rev-vdW-DF2//r2SCAN+rVV10 gives the reaction 1/2 O2(g) → O(surface) on O-covered NiAl(110) at a coverage of 4.3 O atoms/nm², starting from the clean surface (0.92 nm² cell) (remark: r2SCAN+rVV10 missed its lab check) a mean differential reaction energy over the range from zero to this coverage of -3.52 eV and an average reaction energy from 1.1 per nm² to this coverage of -3.63 eV. r2SCAN+rVV10 gives one Ag adatom on free-standing graphene with a V2(H)4 divacancy, i.e. one H bonded to each of the 4 rim atoms (remark: this method missed its lab check) a binding energy at the most stable site, relative to the free atom (positive = bound) of 0.44 eV, a transition-state energy relative to the isolated atom, for passage through the sheet of 1.88 eV, a lowest-energy-site energy with respect to bulk silver of 2.73 eV, a transition-state energy of through-layer migration, bulk silver as reference of 5.05 eV, an energy at the most stable site relative to an adatom on the pristine sheet of -0.16 eV and a transition-state energy for passing through the sheet, relative to an adatom on the pristine sheet of 2.16 eV. DFT (LDA) gives rutile TiO2 with 2 Al for Ti and 1 O vacancy in 16 formula units (lowest arrangement found, (110) film clamped to the lattice of MoO2, space group P1, the ideal rutile cell's axes a ≤ b, single domain at 0 K and fixed strain) (remark: the same calculation in r2SCAN+rVV10 missed its lab check; the rutile cell can't hold a distortion that may lower it; functionals disagree on whether it's polar; for one orientation of the dopants; the cell is polar, so this may be a frozen ferroelectric's response; undoped rutile TiO2 comes out much too soft) a minimum principal static relative permittivity of 44.7, an intermediate principal static dielectric constant of 207 and a largest principal static dielectric constant of 298. transition-state theory on PBEsol with r2SCAN+rVV10's prefactor gives a single Cu adatom on a single pseudomorphic layer of Pd on Mo(110) (remark: not checked against measurements; the added element's arrangement is assumed) a hop frequency per pathway in the easiest direction at 25 °C of 6.4e+06 s⁻¹, a hop frequency per pathway in the easiest direction at 100 °C of 8.4e+07 s⁻¹, a hop frequency per pathway in the easiest direction at 250 °C of 1.6e+09 s⁻¹ and a hop frequency per pathway in the easiest direction at 400 °C of 8e+09 s⁻¹. rev-vdW-DF2 gives the MnP-type RhSi(011) slab with one Mo-for-Si substitution 2.6 Å from its Si-terminated surface (axes b < a < c) (remark: this method missed its lab check on pure metals; reference state: a whole plane shifted sideways, so it may depend on the slab's size) a ΔE_seg (this site minus the equivalent site at 4.2 Å depth) of -0.49 eV. DFT (PBEsol) predicts that the 60° 1/2⟨110⟩ dislocation in palladium (Fm-3m) (Burgers vector 1/2⟨110⟩, line along ⟨110⟩, glide plane (111), dipole array with cores 24 Å apart) (remark: not checked against measurements; includes a splitting whose width the cell sets) has an Ec at r0 = b of 0.081 eV/Å. optB88-vdW//rev-vdW-DF2 predicts that the dissociation of adsorbed HCOOH into adsorbed COOH and H on Ru(0001) at an EtCp precoverage of 1.9 nm⁻² (1.59 nm² cell) (remark: the same calculation in rev-vdW-DF2 missed its lab check on clean surfaces' barriers; the clean surface's cell may differ in width) has a ΔETS relative to the clean surface (gas-phase reference for both) of 0.11 eV. PW6B95-D3(BJ)//ωB97X-D3(BJ) gives the gas-phase reaction HfCpCl3 + cyclo[NHSiH2NHSiH2] → Hf(NHSiH2NHSiH2(cyclo[CHCHCHCHCH]))Cl3 (second reactant: a molecular model of a silazane ring of two Si; surface modeled: silicon nitride) (remark: not checked against measurements; the new group bends back onto the metal, which a surface may not allow; a structure keeps a stray imaginary mode) an enthalpy of reaction at 298 K of -11.5 kJ/mol.